DFT results

the reactant complex (RC) of the oxidative addition Rh(CH$_{2}$CHCH$_{2}$)(CO)(g) + HI(g) → RhH(CH$_{2}$CHCH$_{2}$)I(CO)(g) (S = 0) was studied in ωB97M-V//ωB97X-D3(BJ) (remark: not checked against measurements), where its enthalpy at 298 K relative to the separated reactants equals -81.4 kJ/mol.

the pre-reactive complex for gas-phase ligand exchange between Nb(CH$_{3}$)$_{3}$Cl$_{2}$ and SiH$_{2}$Cl$_{2}$ to form Nb(CH$_{3}$)$_{2}$Cl$_{3}$ and SiH$_{2}$ClCH$_{3}$ (S = 0) was studied in ωB97M-V//ωB97X-D3(BJ) (remark: not checked against measurements), where its enthalpy at 298 K relative to the separated reactants equals -13.2 kJ/mol.